With r2SCAN, we obtain for a freestanding 0.49-nm-diameter nanowire oriented along the [2-1-10] direction of Al3Pd2 (P-3m1) (5 atoms/cell, cell formula Al3Pd2, 300 K, I ∥ wire axis) (remark: not checked against measurements; partly reconstructed from the ideal cut) a G_ball of 3.00 G₀, a ballistic conductance per unit area of 1.23 ×10¹⁵ S/m², a ballistic G/A as a fraction of the bulk value of 2.29 and a (σ/τ)/(σ/τ)_bulk at equal constant τ of 2.51.
With r2SCAN, we obtain for a freestanding 0.47-nm-diameter nanowire oriented along the [100] direction of OsSi (Pm-3m) (4 atoms/cell, cell formula Os2Si2, 300 K, I ∥ wire axis) (remark: not checked against measurements; magnetic here, unlike the bulk, perhaps spuriously; another spin state competes) a conductance in the ballistic limit (Fermi energy shifted by -0.2 eV) of 3.53 G₀, a conductance in the ballistic limit (Fermi energy shifted by -0.1 eV) of 3.57 G₀, a conductance in the ballistic limit (Fermi energy shifted by +0.1 eV) of 3.01 G₀ and a conductance in the ballistic limit (Fermi energy shifted by +0.2 eV) of 3.65 G₀.
With r2SCAN, we obtain for a freestanding 0.96-nm-diameter nanowire oriented along the [100] direction of Al2Au (Fm-3m) (24 atoms/cell, cell formula Al16Au8, 300 K, I ∥ wire axis) (remark: not checked against measurements) a G_ball of 4.43 G₀, a ballistic conductance per unit area of 0.476 ×10¹⁵ S/m², a ballistic G/A as a fraction of the bulk value of 0.649 and a (σ/τ)/(σ/τ)_bulk at equal constant τ of 0.377.
With RPBE on rescaled PBEsol geometries, we obtain for a freestanding 1-nm-diameter nanowire oriented along the [100] direction of Ni (Fm-3m) (26 atoms per unit cell, T = 300 K, transport along the wire axis) (remark: not checked against measurements; a lower magnetic state may have been missed) a conductance in the ballistic limit (Fermi energy shifted by -0.2 eV) of 12.2 G₀, a conductance in the ballistic limit (Fermi energy shifted by -0.1 eV) of 12.1 G₀, a conductance in the ballistic limit (Fermi energy shifted by +0.1 eV) of 12.2 G₀ and a conductance in the ballistic limit (Fermi energy shifted by +0.2 eV) of 11.9 G₀.
Calculations on a freestanding 0.61-nm-diameter nanowire oriented along the [111] direction of TaC (Fm-3m) (20 atoms/cell, cell formula Ta10C10, 300 K, I ∥ wire axis) with RPBE on rescaled r²SCAN geometries (remark: not checked against measurements) yield a G_ball of 1.31 G₀, a ballistic conductance per unit area of 0.348 ×10¹⁵ S/m², a ballistic G/A as a fraction of the bulk value of 0.311, a (σ/τ)/(σ/τ)_bulk at equal constant τ of 0.0641 and a majority-spin ballistic conductance fraction G_maj/(G_maj + G_min) of 66 %.
With r2SCAN, we obtain for a free-standing 1.97 nm diameter [111] nanowire of Ta (Im-3m) (48 atoms per repeat, 300 K, current along the wire) (remark: not checked against measurements; its moments are unsure; another spin state competes; the k-mesh may miscount a channel) a G_ball of 25.9 G₀, a ballistic conductance per unit area of 0.661 ×10¹⁵ S/m², a ballistic G/A as a fraction of the bulk value of 0.388 and a (σ/τ)/(σ/τ)_bulk at equal constant τ of 0.189.
Calculations on a freestanding 1.25-nm-diameter nanowire oriented along the [2-1-10] direction of Re (P6_3/mmc) (23 atoms per unit cell, T = 300 K, transport along the wire axis) with RPBE on rescaled r²SCAN geometries (remark: not checked against measurements) yield a G_ball of 18.7 G₀, a ballistic conductance per unit area of 1.16 ×10¹⁵ S/m², a ballistic G/A as a fraction of the bulk value of 1.06 and a (σ/τ)/(σ/τ)_bulk at equal constant τ of 0.820.
With PBEsol on rescaled r²SCAN geometries, we obtain for a freestanding 0.47-nm-diameter nanowire oriented along the [100] direction of Al2Pt (Fm-3m) (6 atoms/cell, cell formula Al4Pt2, 300 K, I ∥ wire axis) (remark: not checked against measurements) a G_ball of 1.97 G₀, a ballistic conductance per unit area of 0.879 ×10¹⁵ S/m², a ballistic G/A as a fraction of the bulk value of 0.953 and a (σ/τ)/(σ/τ)_bulk at equal constant τ of 0.617.
With r2SCAN, we obtain for a freestanding 0.63-nm-diameter nanowire oriented along the [100] direction of Al3Ru2 (I4/mmm) (7 atoms/cell, cell formula Al4Ru3, 300 K, I ∥ wire axis) (remark: not checked against measurements; magnetic here, unlike the bulk, perhaps spuriously; its moments gain little, and may vanish with more k-points) a G_ball of 3.68 G₀, a ballistic conductance per unit area of 0.928 ×10¹⁵ S/m², a ballistic G/A as a fraction of the bulk value of 1.90, a (σ/τ)/(σ/τ)_bulk at equal constant τ of 1.11 and a majority-spin ballistic conductance fraction G_maj/(G_maj + G_min) of 43 %.
Calculations on a freestanding 1.16-nm-diameter nanowire oriented along the [2-1-10] direction of Ti (P6_3/mmc) (18 atoms per unit cell, T = 300 K, transport along the wire axis) with PBEsol on rescaled r²SCAN geometries (remark: not checked against measurements; partly reconstructed from the ideal cut; a lower magnetic state may have been missed; another spin state competes) yield a G_ball of 9.35 G₀, a ballistic conductance per unit area of 0.699 ×10¹⁵ S/m², a ballistic G/A as a fraction of the bulk value of 1.07, a (σ/τ)/(σ/τ)_bulk at equal constant τ of 0.631 and a majority-spin ballistic conductance fraction G_maj/(G_maj + G_min) of 42 %.
With r2SCAN, we obtain for a free-standing 1.06 nm diameter [001] nanowire of Al3Ti (I4/mmm) (D022 structure, 48 atoms per repeat, as Al36Ti12, 300 K, current along the wire) (remark: not checked against measurements; partly reconstructed from the ideal cut; magnetic here, unlike the bulk, perhaps spuriously; functionals differ widely on its moments; another spin state competes) a G_ball of 2.69 G₀, a ballistic conductance per unit area of 0.238 ×10¹⁵ S/m², a ballistic G/A as a fraction of the bulk value of 0.475, a (σ/τ)/(σ/τ)_bulk at equal constant τ of 0.272 and a majority-spin ballistic conductance fraction G_maj/(G_maj + G_min) of 60 %.
With RPBE on rescaled r²SCAN geometries, we obtain for a freestanding 0.74-nm-diameter nanowire oriented along the [10-10] direction of Al3Cu2 (P-3m1) (21 atoms/cell, cell formula Al13Cu8, 300 K, I ∥ wire axis) (remark: not checked against measurements; partly reconstructed from the ideal cut) a conductance in the ballistic limit (Fermi energy shifted by -0.2 eV) of 2.62 G₀, a conductance in the ballistic limit (Fermi energy shifted by -0.1 eV) of 3.75 G₀, a conductance in the ballistic limit (Fermi energy shifted by +0.1 eV) of 2.19 G₀ and a conductance in the ballistic limit (Fermi energy shifted by +0.2 eV) of 2.58 G₀.